DFT results

Ag2MnTeO6 [R3] by r2SCAN+U → formation energy -1.12 eV per atom